{"formula": "Mn3RhN", "sg": "Amm2", "xc": "r²SCAN", "K_0 [GPa]": 135}